DFT results

When B on Al's site next to S on N's site in wurtzite AlN in P63mc (charge 0, spin 1/2, about Cs symmetry, nucleus: S with 3 Al at 2.18 to 2.21 Å, part of the defect, 2.52 Å from the atom with the most spin) is calculated with PBEsol on HSE06 geometries (remark: this charge is never the stable one; the isotropic part lacks core polarization), the A_iso(³³S) is -0.54 MHz and the ³³S axial hyperfine coupling constant b (where A∥ = a + 2b) is 0.34 MHz.